Simulation summary

HSE06 gives Mg₇S₂Se₂Te₃ in R3m (under biaxial strain of -2.25% in the (112̄0) plane) an ε_zz (z normal to the (112̄0) plane) of 2.155 %.
r2SCAN predicts that Ge₂NZr₆ in P3̄1m (under biaxial strain of +2% in the (112̄0) plane) has an ε_zz (z normal to the (112̄0) plane) of -1.878 %.
r2SCAN gives O₆Ru₂Sr in P3̄1m (under biaxial strain of +1.5% in the (112̄0) plane) an ε_zz (z normal to the (112̄0) plane) of -1.413 %.
r2SCAN gives Cu₅Ni₄Sn₃ in P3m1 (under biaxial strain of +1% in the (112̄0) plane) an ε_zz (z normal to the (112̄0) plane) of -0.961 %.
r2SCAN gives SbSc₂Se in R3̄m (under biaxial strain of -3.6% in the (112̄0) plane) an ε_zz (z normal to the (112̄0) plane) of 2.739 %.
r2SCAN gives CuZnAs in P63mc (-1.5% biaxial strain in the (11-20) plane) an ε_zz (z normal to the (112̄0) plane) of 1.107 %.
PBEsol gives CoNiPt in P3m1 (under biaxial strain of +1.5% in the (112̄0) plane) an ε_zz (z normal to the (112̄0) plane) of -0.934 %.
PBEsol predicts that FeCoSi in P3m1 (+2% biaxial strain in the (11-20) plane) has an ε_zz (z normal to the (112̄0) plane) of -1.526 %.
r2SCAN gives Ti6O in P-31m (-1.2% biaxial strain in the (11-20) plane) an ε_zz (z normal to the (112̄0) plane) of 1.038 %.
HSE06 gives NiAs-type BaO in P63/mmc (-2.4% biaxial strain in the (11-20) plane) an ε_zz (z normal to the (112̄0) plane) of 2.270 %.
r2SCAN predicts that BaCd₂P₂ in P3̄m1 (under biaxial strain of -3% in the (112̄0) plane) has an ε_zz (z normal to the (112̄0) plane) of 1.887 %.
HSE06 gives AlAs₂In₅P₄ in P3m1 (under biaxial strain of +1% in the (112̄0) plane) an ε_zz (z normal to the (112̄0) plane) of -0.644 %.
r2SCAN gives Al₂Ga₆P₅Sb₃ in R3m (under biaxial strain of -0.8% in the (112̄0) plane) an ε_zz (z normal to the (112̄0) plane) of 0.516 %.
HSE06 gives Mg5ZnSe3Te3 in P3m1 (-0.75% biaxial strain in the (11-20) plane) an ε_zz (z normal to the (112̄0) plane) of 0.724 %.
r2SCAN gives Ga7P4Sb3 in R3m (-0.75% biaxial strain in the (11-20) plane) an ε_zz (z normal to the (112̄0) plane) of 0.463 %.
HSE06 predicts that Zr3Pt2NiGe3 in P3m1 (+0.5% biaxial strain in the (11-20) plane) has an ε_zz (z normal to the (112̄0) plane) of -0.398 %.
r2SCAN gives AlMo₂N in P6₃/mmc (under biaxial strain of +1% in the (112̄0) plane) an ε_zz (z normal to the (112̄0) plane) of -1.075 %.
r2SCAN predicts that BeCu₄S₅ in R3m (under biaxial strain of +0.5% in the (112̄0) plane) has an ε_zz (z normal to the (112̄0) plane) of -0.521 %.
HSE06 predicts that Al₂O₆Te in P3̄1m (under biaxial strain of -1.5% in the (112̄0) plane) has an ε_zz (z normal to the (112̄0) plane) of 0.981 %.
r2SCAN predicts that Cu6Hf2TaAs6 in P-31m (+1.5% biaxial strain in the (11-20) plane) has an ε_zz (z normal to the (112̄0) plane) of -1.438 %.
HSE06 gives CaO₆SeZr in P312 (under biaxial strain of -1.6% in the (112̄0) plane) an ε_zz (z normal to the (112̄0) plane) of 1.156 %.
r2SCAN gives C40 VSi2 in P6222 (+1% biaxial strain in the (11-20) plane) an ε_zz (z normal to the (112̄0) plane) of -0.330 %.
HSE06 gives Pb₅Se₆Sn in P3̄m1 (under biaxial strain of +1% in the (112̄0) plane) an ε_zz (z normal to the (112̄0) plane) of -0.708 %.
r2SCAN gives C₄Mo₂SiZr in P3m1 (under biaxial strain of +1% in the (112̄0) plane) an ε_zz (z normal to the (112̄0) plane) of -0.935 %.
r2SCAN predicts that S₈Sn₃Ti in R3̄m (under biaxial strain of +1% in the (112̄0) plane) has an ε_zz (z normal to the (112̄0) plane) of -0.534 %.
r2SCAN gives MoN₅W₄ in P6̄m2 (under biaxial strain of -1% in the (112̄0) plane) an ε_zz (z normal to the (112̄0) plane) of 0.710 %.
HSE06 gives Na4LiI5 in R-3m (-1% biaxial strain in the (11-20) plane) an ε_zz (z normal to the (112̄0) plane) of 0.897 %.
HSE06 gives Cd₂MgS₆Zn₃ in P3m1 (under biaxial strain of +1% in the (112̄0) plane) an ε_zz (z normal to the (112̄0) plane) of -0.811 %.
r2SCAN gives CNb₂ in P3̄m1 (under biaxial strain of +1% in the (112̄0) plane) an ε_zz (z normal to the (112̄0) plane) of -0.631 %.
HSE06 predicts that Cd₃SSnTe₃ in P3m1 (under biaxial strain of +1.6% in the (112̄0) plane) has an ε_zz (z normal to the (112̄0) plane) of -1.552 %.
r2SCAN gives V3NbAl2N2 in P3m1 (-1.5% biaxial strain in the (11-20) plane) an ε_zz (z normal to the (112̄0) plane) of 1.121 %.
HSE06 gives BiPbRb in P6₃mc (under biaxial strain of +3% in the (112̄0) plane) an ε_zz (z normal to the (112̄0) plane) of -1.837 %.